Calculated properties

crystal & symmetry & functional & remark & HgGaAlTe$_{4}$–CdGaAlTe$_{4}$ mixing energy (I-4 endmembers as reference) [meV per atom] \\
\hline
CdHgGa2Al2Te8 & C2 & DFT (LDA) & doubtful: it includes the strain energy of another functional's geometry & -0.033 \\